CaBAs (C2/m), (010) surface, 7.1 Å film by DFT (PBEsol) (remark: doubtful) -> electronic DOS in a window of about ±0.2 eV centered on the Fermi energy 0.165 states/eV per atom
rhombohedral Cr2Se2Te (No. 160), nanosheet, thickness 1 layer by rev-vdW-DF2 (remark: doubtful) -> electron affinity χ 5.23 eV
Ga3TeSe2, nanosheet by revPBE+D3(BJ) -> electron affinity χ 3.51 eV
monoclinic ordered Sn0.25Si0.75 (No. 12) by DFT-LDA -> isotropic shear modulus μ (Hill approximation) 52.98 GPa, VRH Young's modulus 130.3 GPa, isotropic Poisson ratio (VRH) 0.230, empirical-model Hv 7.999 GPa, polycrystalline longitudinal sound velocity 6.332 km/s, polycrystalline shear wave velocity 3.750 km/s